Co [Im3̄m, No. 229]
functional: SevenNet-0 (machine-learned potential)
remark: doubtful: the cell is unstable against strain in DFT
G_Hill: 40.53 GPa
Hill Young's modulus EH: 104.7 GPa
C11: 86.08 GPa
C12: 82.38 GPa
C44: 126.3 GPa
expt.: Co (P63/mmc): shear modulus 78 GPa; Co (hcp, P63/mmc): Young's modulus 207 GPa

InRuZrMg [P4mm, No. 99]
functional: PET-MAD-S 1.6 (machine-learned potential)
G_Hill: 46.17 GPa
Hill Young's modulus EH: 116.8 GPa
C11: 161.7 GPa
C12: 55.48 GPa
C13: 64.64 GPa
C33: 85.24 GPa

Cu2GaScO4 [P-3m1]
functional: SevenNet-0+D3(BJ) (machine-learned potential)
G_Hill: 36.11 GPa
Hill Young's modulus EH: 99.65 GPa
C11: 179.5 GPa
C12: 79.62 GPa
C13: 100.9 GPa
C33: 416.9 GPa

PtCoGeSi [Pm, No. 6]
functional: PET-OMat-S (machine-learned potential)
G_Hill: 68.36 GPa
Hill Young's modulus EH: 179.6 GPa